DFT results

HfB2 in P6/mmm, neutral B vacancy, removed B referred to the pure element
functional: DFT (r2SCAN)
remark: not checked against measurements
formation energy E$_{f}$: 2.89 eV

niobium disilicide (NbSi$_{2}$) in P6$_{2}$22, No. 180, neutral missing niobium atom, μ_Nb taken from the elemental phase
functional: DFT (r2SCAN)
remark: not checked against measurements
formation energy E$_{f}$: 3.98 eV